Simulation summary

formula & theory & remark & result \\
\hline
cyclo[CH(SiCl)CHCHCHCH]* on Si-terminated NiSi2(111) & RPBE//rev-vdW-DF2 & the same calculation in rev-vdW-DF2 missed its lab check & formation energy relative to HCl(g), SiH4(g), CH4(g) and H2(g) 5.93 eV \\
cyclic surface species [C(C(C)(CH3))CHCHC(C)CHCH] on Ru(10-11) & RPBE//rev-vdW-DF2 & the same calculation in rev-vdW-DF2 missed its lab check & ΔE_form (ref. CH4(g) and H2(g)) 11.49 eV \\